First-principles data

Compound & Symmetry & Case & Functional & Remark & Result \\
\hline
YTiAu6 & Pmm2 & neutral Y vacancy, 32-atom cell & DFT (r2SCAN) & - & average nearest-neighbor outward relaxation at the defect site -0.099 angstrom; largest displacement magnitude among host-lattice atoms 0.186 angstrom \\
Ti3IrRhIn3 & P3, trigonal & Pt_Rh defect, substitution level 1/6 & PET-OMat-S (machine-learned potential) & - & substitutional energy -0.37 eV \\
BaPdGeSi2 & I4mm, tetragonal & Pb_Ge defect, substitution level 1/5 & PET-OMat-S (machine-learned potential) & - & substitutional energy 0.55 eV \\
B1 PbS & - & Ta_Pb defect, substitution level 1/16 & DFT (PBEsol) & doubtful: the moment doesn't fit the electron count, so bands are partly filled on this k-mesh & net spin magnetisation per cell 0.627 μB; largest on-site spin moment 0.226 μB \\